## Si(100)-(2×1), with one H on each dimer atom, reaction Si-H* + Sb(OEt)3 → Si-Sb(OEt)2* + EtOH (ligand exchange on a hydrogen-ended surface), 1.18 nm² cell
HSE06-D3(BJ)//r²SCAN+rVV10 results
remark: not checked against measurements
activation barrier relative to the adsorbed state: 0.84 eV
ΔE‡ measured from the infinitely separated reactants: 0.02 eV
barrier for the back reaction of the adsorbed products: 0.18 eV

## Ge(100)-(2×1), with one OH and one H on each dimer, and every OH on the same side of the row, etch step (*Ge)2(*GeH)Ge(OH) + HCl(g) → (*Ge)2GeCl(OH) + *GeH2 (HCl breaking the Ge-Ge dimer bond), at the Ge that starts bonded to O at 1.80, Ge at 2.44, Ge at 2.45 and Ge at 2.51 Å, whose 2.51 Å bond breaks, 1.28 nm² cell
HSE06-D3(BJ)//r²SCAN+rVV10 results
remark: r2SCAN+rVV10 missed its lab check on barriers; a higher saddle may lie on the way; a lower path may exist; a proton is already shared or passed in the adsorbed state
activation barrier relative to the adsorbed reactants: 1.76 eV

## otherwise clean (10-10)-oriented AlN surface, reaction H* + H* → H2(g) (recombinative desorption) at two top atoms that face each other across a trough (Al-H and N-H), 1.23 nm² simulation cell
HSE06-D3(BJ)//r²SCAN+rVV10 results
remark: r2SCAN+rVV10 missed its lab check on barriers
Ea: 1.18 eV
barrier for the back reaction of the adsorbed products: 0.03 eV
ΔE‡_overall, largest rise from any state to a subsequent one, desorption step included: 1.47 eV

## clean (111) surface of Pt, reaction ZnEt* → Zn* + Et* (further dissociation; following ZnEt2 → ZnEt* + Et*; the grafted Zn is bonded to three Pt of the surface), 1.07 nm² simulation cell
rev-vdW-DF2//r²SCAN+rVV10 results
remark: not checked against measurements; its electronic state is in doubt
Ea: 0.71 eV
reverse activation barrier Ea(rev): 0.77 eV

## diamond(001) (2×1), H-covered apart from the site, reaction PH3(g) → PH2* + H* (dissociative adsorption) at the two atoms of one dimer (bare C and bare C), 1.01 nm² simulation cell
r²SCAN+rVV10 results
remark: this method missed its lab check on barriers; a lower path may exist
activation barrier relative to the adsorbed state: 0.24 eV
ΔE‡ measured from the infinitely separated reactants: 0.01 eV
reverse activation barrier Ea(rev): 3.21 eV
overall barrier height, largest energy difference between any state and a later, higher one: 0.24 eV

## bare ZrN(100), etch step *Zr + *NH2 + HCl(g) → *Zr-Cl + NH3(g) (HCl turning NH2 into NH3; once the site has reacted with 2 HCl), 1.36 nm² cell
r²SCAN+rVV10 results
remark: not checked against measurements; a barrierless path may exist; a higher saddle may lie on the way; the saddle covers only a later part of the step
activation barrier relative to the adsorbed state: 0.41 eV
relative energy of the transition state, with the separated reactants as zero: -0.48 eV

## otherwise H-passivated Si(001)-2×1 surface with rebonded SB steps, reaction CH3* + H* → CH4(g) (recombinative desorption) at two neighbouring rebonded atoms at a step's foot (Si-CH3 and Ge-H), 4.73 nm² simulation cell
HSE06-D3(BJ)//r²SCAN+rVV10 with a ωB97M-V cluster correction results
remark: r2SCAN+rVV10 missed its lab check on barriers; a state with two lone dangling bonds may have a lower, spin-polarized form
Ea: 3.05 eV

## clean (111) surface of Al, reaction C5H5* → C5H4* + H* (ligand's decomposition on a metal; following CpH → C5H5* + H), 1.10 nm² simulation cell
RPBE//r²SCAN+rVV10 results
remark: a lower path may exist
Ea: 2.09 eV
reverse activation barrier Ea(rev): 1.11 eV

## otherwise clean (110)-oriented AlAs surface, reaction H2(g) + Cl* → H* + HCl(g) (exchange with a surface group; the molecule's H atom bonds to the surface group's Cl atom, and the rest of the molecule stays on the surface) at a surface Al atom, neighbouring As atom carrying H, lateral cell area 1.36 nm²
RPBE//r²SCAN+rVV10 results
remark: not checked against measurements; the products lie above the transition state; the saddle covers only part of the step
activation barrier relative to the adsorbed state: 0.79 eV
ΔE‡ measured from the infinitely separated reactants: 0.84 eV
ΔE‡_overall, largest rise from any state to a subsequent one, desorption step included: 1.31 eV

## Ge(001)-2x1:H, reaction SnH4(g) + H* → SnH3* + H2(g) (exchange with a surface group; the two bonds swap partners) at a surface Sn atom next to Ge, 2.56 nm² simulation cell
r²SCAN+rVV10 results
remark: not checked against measurements
activation barrier relative to the adsorbed state: 1.21 eV
ΔE‡ measured from the infinitely separated reactants: 0.97 eV
barrier for the back reaction of the adsorbed products: 1.84 eV
ΔE‡_overall, largest rise from any state to a subsequent one, desorption step included: 1.21 eV

## a-GeSe2, reaction Ge-Se + HBr → Ge-Br + H-Se of one molecule with one Ge-Se bond, at the bond with the lowest TS energy found
PBE0-D3(BJ) on r²SCAN+rVV10 geometries results
remark: barely checked against measurements; a learned potential made the glass; probably about 0.2 eV too low, to judge by coupled cluster on molecules
energy barrier relative to the most stable pre-reaction complex at the bond: 0.57 eV

## (101)-oriented alpha-cristobalite SiO2 with a silanol number of 4.9 OH/nm2 (all single silanols), reaction O-GaMe2* + Me2NNH2 → O-GaMe(NHNMe2)* + CH4 (co-reactant's ligand exchange; following O-H* + GaMe3 → O-GaMe2* + CH4; the grafted Ga is bonded to one O and one OH of the surface), computational cell spanning 1.63 nm^2
rev-vdW-DF2//r²SCAN+rVV10 results
remark: r2SCAN+rVV10 missed its lab check on barriers
energy barrier relative to the adsorbed reactants: 1.19 eV
energy of the activated complex with the isolated reactants taken as zero: -0.03 eV
transition-state energy relative to the adsorbed products: 0.77 eV

## LaF3(0001), ligand transfer F* + SiF2Cl2 → Cl* + SiF3Cl, which hands Cl to a top La atom (originally bonded to 9 F), in-plane supercell area: 1.33 nm2
ωB97M-V//r²SCAN+rVV10 results
remark: r2SCAN+rVV10 missed its lab check on barriers; a higher saddle may lie on the way; other bonds change too
activation barrier relative to the adsorbed state: 0.46 eV

## amorphous InGaZnO4 with 6.9 OH per nm², reaction O-H* + ZrCl4 → O-ZrCl3* + HCl (first ligand exchange), 1.16 nm² cell
r²SCAN+rVV10 results
remark: this method missed its lab check on barriers; a higher saddle may lie on the way; one patch of a glass that a learned potential made; other bonds change too
energy barrier relative to the adsorbed reactants: 1.36 eV
energy of the activated complex with the isolated reactants taken as zero: -1.60 eV
transition-state energy relative to the adsorbed products: 0.07 eV
effective activation barrier E_eff (maximum height of any state above any preceding state, desorption included): 1.63 eV

## hydrogen-covered InN(000-1), reaction NH2(g) + H* → NH3(g) (abstraction by a radical) at a surface N atom, H coverage of 3/4 monolayer, surface supercell of 1.30 nm²
RPBE//r²SCAN+rVV10 results
remark: r2SCAN+rVV10 missed its lab check on barriers; the barrier may be largely the molecule's release from another site
activation barrier relative to the adsorbed state: 0.36 eV
ΔE‡ measured from the infinitely separated reactants: 0.12 eV
barrier for the back reaction of the adsorbed products: 0.45 eV

## hydroxylated α-Al2O3(0001), with 15.3 bridging OH per nm², reaction O-H* + SiI4 → O-SiI3* + HI (first ligand exchange), computational cell spanning 1.37 nm^2
HSE06-D3(BJ)//r²SCAN+rVV10 results
remark: r2SCAN+rVV10 missed its lab check on barriers
energy barrier relative to the adsorbed reactants: 1.23 eV
energy of the activated complex with the isolated reactants taken as zero: 0.32 eV
reverse barrier from an intermediate: 1.59 eV
effective activation barrier E_eff (maximum height of any state above any preceding state, desorption included): 1.23 eV

## α-AlF3(01-12) with one extra AlF3 formula unit, ligand transfer F* + AlCl(CH3)2 → Cl* + AlF(CH3)2, which hands Cl to the added Al atom (originally bonded to 5 F; already with 1 Cl in place of as many F), in-plane supercell area: 1.92 nm2
HSE06-D3(BJ)//r²SCAN+rVV10 results
remark: r2SCAN+rVV10 missed its lab check on barriers; a higher saddle may lie on the way; a lower path may exist; the saddle covers only part of the step
activation barrier relative to the adsorbed state: 2.68 eV
relative energy of the transition state, with the separated reactants as zero: 0.53 eV
ETS − E_products(ads): 2.95 eV
max_(i<j) (Ej − Ei) along the reaction path, including desorption: 2.68 eV

## β-Si3N4(0001) with respective NH2 and NH surface densities of 6.0 and 6.0 nm⁻², reaction N-H* + N-Ta(NMe2)4* → (N)2Ta(NMe2)3* + HNMe2 (later ligand exchange; following N-H* + Ta(NMe2)5 → N-Ta(NMe2)4* + HNMe2; the grafted Ta is bonded to one NH of the surface), computational cell spanning 1.50 nm^2
HSE06-D3(BJ)//r²SCAN+rVV10 with a ωB97M-V cluster correction results
remark: r2SCAN+rVV10 missed its lab check on barriers; may be largely strain
Ea: 1.64 eV
transition-state energy relative to the adsorbed products: 1.00 eV

## hydroxylated (0001) surface of wurtzite-type ZnO, bearing 5.6 bridging OH groups per square nanometre, reaction O-InEt2* + H2O → O-InEt(OH)* + C2H6 (co-reactant's ligand exchange; following O-H* + InEt3 → O-InEt2* + C2H6; the grafted In is bonded to one O and one OH of the surface), 1.08 nm² simulation cell
ωB97M-V//r²SCAN+rVV10 results
remark: r2SCAN+rVV10 missed its lab check on barriers; a higher saddle may lie on the way; the barrier may be largely the molecule's release from another site; the polar slab has an unscreened field; the saddle covers only a later part of the step
activation barrier relative to the adsorbed state: 1.68 eV
ΔE‡ measured from the infinitely separated reactants: 0.37 eV

## bare rutile SnO2(110), ligand transfer O* + Hacnac → O-H* + acnac* (acnac = 4-iminopent-2-en-2-olate), which hands acnac to a top Sn atom (originally bonded to 5 O), 1.29 nm² cell
rev-vdW-DF2//r²SCAN+rVV10 results
remark: not checked against measurements; sensitive to the slab's thickness
activation barrier relative to the adsorbed state: 0.24 eV
relative energy of the transition state, with the separated reactants as zero: -2.02 eV
barrier height for the reverse reaction: 0.39 eV

## clean (111) surface of Cu, reaction SiCl4 → SiCl3* + Cl* (dissociative adsorption), 0.88 nm² simulation cell
rev-vdW-DF2//r²SCAN+rVV10 results
remark: r2SCAN+rVV10 missed its lab check on barriers
activation barrier relative to the adsorbed state: 0.82 eV
ΔE‡ measured from the infinitely separated reactants: 0.47 eV
reverse activation barrier Ea(rev): 1.50 eV
overall barrier height, largest energy difference between any state and a later, higher one: 0.82 eV

## clean (-111) face of ZrO2 in the monoclinic phase, etch step F2(g) → F (on 1 O and 1 Zr) + F (on 1 Zr), with the surface's Zr-O parted (F2 breaking its F-F bond), lateral cell size: 1.33 nm²
r²SCAN+rVV10 results
remark: not checked against measurements; no saddle was found
energy barrier measured from the path's initial state: 0.00 eV

## m-HfO2(001) surface hydroxylated with 7.6 bridge-bonded OH per nm², reaction O-H* + AlCl3 → O-AlCl2* + HCl (first ligand exchange), 1.06 nm² simulation cell
rev-vdW-DF2//r²SCAN+rVV10 results
remark: r2SCAN+rVV10 missed its lab check on barriers
activation barrier relative to the adsorbed state: 0.86 eV
ΔE‡ measured from the infinitely separated reactants: -1.66 eV
reverse barrier from an intermediate: 0.67 eV

## adsorbate-free TiN(111) ending in a top layer of Ti, etch step Cl2(g) → 2 Cl (each on 3 Ti) (Cl2 breaking its Cl-Cl bond), in-plane supercell area: 0.93 nm2
r²SCAN+rVV10 results
remark: not checked against measurements; no saddle was found; r2SCAN+rVV10's magnetism here may be an artefact
activation barrier relative to the initial state: 0.00 eV

## a-TiSi2O6, reaction Ti-O + NH3 → Ti-NH2 + H-O of one molecule with one Ti-O bond, attack on Ti bonded to 5 O, cleaving one typical 1.93 Å bond to O that links 3 Ti, at 92° and 128° to that bond
r²SCAN+rVV10 results
remark: barely checked against measurements; a learned potential made the glass; other bonds change too; probably about 0.2 eV too low, to judge by coupled cluster on molecules; the search is unsure in glasses with a metal; includes the molecule's move from another atom, where it may react more easily
energy barrier relative to the most stable pre-reaction complex at the bond: 2.19 eV

## InF3(01-12), ligand transfer F* + Ga(NMe2)3 → NMe2* + GaF(NMe2)2, which hands NMe2 to a top In atom (originally bonded to 6 F), in-plane supercell area: 1.17 nm2
HSE06-D3(BJ)//r²SCAN+rVV10 results
remark: r2SCAN+rVV10 missed its lab check on barriers; a higher saddle may lie on the way; a lower path may exist; the saddle may be that of another motion
activation barrier relative to the adsorbed state: 1.63 eV
relative energy of the transition state, with the separated reactants as zero: -1.28 eV

## a-Y2Si2O7, reaction Si-O + NH3 → Si-NH2 + H-O of one molecule with one Si-O bond, at one 1.65 Å bond selected for low product energy, attacked Si coordinated by 4 O, leaving O by 1 Si and 2 Y, its other bonds at 92° and 122° to the breaking bond
r²SCAN+rVV10 results
remark: barely checked against measurements; a learned potential made the glass; other bonds change too; probably about 0.2 eV too low, to judge by coupled cluster on molecules; the search is unsure in glasses with a metal; includes the molecule's move from another atom, where it may react more easily
energy barrier relative to the most stable pre-reaction complex at the bond: 0.84 eV

## bare GaSb(110), reaction Zn(C2H5)2(g) → ZnC2H5* + C2H5* (dissociative adsorption; ZnC2H5 goes to the Sb atom and C2H5 to the Ga atom) at two bonded surface atoms (bare Ga and bare Sb), 1.58 nm² simulation cell
HSE06-D3(BJ)//r²SCAN+rVV10 results
remark: r2SCAN+rVV10 missed its lab check on barriers
activation barrier relative to the adsorbed state: 0.09 eV
ΔE‡ measured from the infinitely separated reactants: -0.94 eV
reverse activation barrier Ea(rev): 0.68 eV
overall barrier height, largest energy difference between any state and a later, higher one: 0.09 eV

## a-HfAl2O5, reaction Hf-O + NH3 → Hf-NH2 + H-O of one molecule with one Hf-O bond, one Hf–O bond (3.89 Å, chosen for a low saddle-point energy), Hf under attack 6-fold coordinated by O, leaving O shared by 1 Al and 2 Hf at 64°, 67° and 134° to the bond
r²SCAN on r²SCAN+rVV10 geometries results
remark: barely checked against measurements; a learned potential made the glass; other bonds change too; probably about 0.2 eV too low, to judge by coupled cluster on molecules; the search is unsure in glasses with a metal; the attacked bond doesn't fully break; a higher saddle may lie on the way
energy barrier relative to the most stable pre-reaction complex at the bond: 0.47 eV

## amorphous Ta2O5 with a surface OH density of 4.7 nm⁻², etch step *Ta + *OH + HF(g) → *Ta-F + H2O(g) (HF turning OH into H2O), initial Ta coordination: O at 1.90, O at 1.90, O at 1.90, O at 2.04, O at 2.09, O at 2.10 Å, lateral cell area 1.27 nm²
rev-vdW-DF2//r²SCAN+rVV10 results
remark: not checked against measurements; a higher saddle may lie on the way; one patch of a glass that a learned potential made; other bonds change too; the saddle covers only a later part of the step; the surface is metastable, as it has a lower form
activation barrier relative to the adsorbed reactants: 0.53 eV

## porous organosilicate glass (SiCOH) with a CH3:Si ratio of 2:3 (Si27C18O45H54 model), reaction Si-CH3 + HBr → Si-Br + CH4 of one molecule with one Si-CH3 bond, at the bond with the lowest TS energy found
r²SCAN on r²SCAN+rVV10 geometries results
remark: barely checked against measurements; the glass is a bond-switching model; probably about 0.2 eV too low, to judge by coupled cluster on molecules
energy barrier relative to the most stable pre-reaction complex at the bond: 1.67 eV

## HfF4(100), ligand transfer F* + Sn(CH3)4 → CH3* + SnF(CH3)3, which hands CH3 to a top Hf atom (originally bonded to 6 F), in-plane supercell area: 1.52 nm2
rev-vdW-DF2//r²SCAN+rVV10 results
remark: r2SCAN+rVV10 missed its lab check on barriers
activation barrier relative to the adsorbed state: 0.53 eV
relative energy of the transition state, with the separated reactants as zero: 0.20 eV
ETS − E_products(ads): 0.52 eV